When FeNi₅ in No. 164 (uniaxially strained by -1.2% along [0001]) is calculated with PET-OMat-S (machine-learned potential), the elastic strain energy is 1.609 meV atom⁻¹ and the uniaxial stress (tension positive) is -3.980 GPa.
We ran DFT-PBEsol on Ag₂PbAsI in No. 156 (+1.5% equibiaxial strain in (0001)) and found that its elastic strain energy is 2.411 meV atom⁻¹ and its mean in-plane stress (negative in compression) is 0.965 GPa.
When Hf₂TiVO₈ in No. 8 (+1.2% equibiaxial strain in (001)) is calculated with DFT-PBEsol (remark: doubtful), the elastic strain energy is 2.876 meV atom⁻¹.
We ran DFT-PBE on WMoO6 in Pmm2 (+3% uniaxial strain along [100], other dimensions held) (remark: doubtful) and found that its elastic strain energy is 16.42 meV atom⁻¹.
When YLuSi₂O₇ in No. 5 (uniaxially strained by +0.8% along [001]) is calculated with PET-MAD-S 1.6 (machine-learned potential), the elastic strain energy is 0.318 meV atom⁻¹ and the uniaxial stress (tension positive) is 1.000 GPa.
We ran DFT-PBE on TlI in Fm-3m (-0.5% biaxial strain in the (001) plane) and found that its elastic strain energy is 0.256 meV atom⁻¹ and its mean in-plane stress (negative in compression) is -0.183 GPa.
We ran DFT-PBEsol on GeSi2O6 in C222 (-1.5% biaxial strain in the (001) plane) and found that its elastic strain energy is 2.598 meV atom⁻¹ and its mean in-plane stress (negative in compression) is -1.716 GPa.
When GaAl₂As₃ in No. 156 (+1% equibiaxial strain in (0001)) is calculated with SevenNet-0 (machine-learned potential), the elastic strain energy is 1.884 meV atom⁻¹ and the mean in-plane stress (negative in compression) is 1.256 GPa.
When Cd3Hg3Zn2Se8 in Cmm2 (+2.4% biaxial strain in the (001) plane, other dimensions held) is calculated with DFT-PBEsol (remark: doubtful), the elastic strain energy is 10.27 meV atom⁻¹.
We ran DFT-PBEsol on In2Ga2P3Sb in Amm2 (+1.5% shear strain between [001] and [010]) and found that its elastic strain energy is 0.736 meV atom⁻¹ and its shear stress τ is 0.634 GPa.
When SiO₂ (silica) in No. 33 (under +2.25% shear between [100] and [010]) is calculated with MACE-MPA-0 (machine-learned potential), the elastic strain energy is 0.616 meV atom⁻¹ and the shear stress τ is 0.565 GPa.
We ran SCAN on rock-salt indium nitride in No. 225 (under +0.75% shear between [110] and [001]) and found that its elastic strain energy is 0.281 meV atom⁻¹ and its shear stress τ is 0.965 GPa.